Simulation summary

intermetallic Ca2CuAg [#38], (111)-oriented surface | RPBE | adsorption energy of O by RPBE -1.44 eV
trigonal hafnium molybdate [#163], scheme: MBD-FI, parts: layers | HSE06+MBD-FI (on r2SCAN+D4's structures) | exfoliation energy in HSE06+MBD-FI 28.4 meV/Å²
CaSnF6 [R-3] | DFT-HSE06 | calculated least direct gap 8.14 eV
intermetallic La2Pd3Cd [#26] | DFT-r2SCAN | net moment 0.00 μB per atom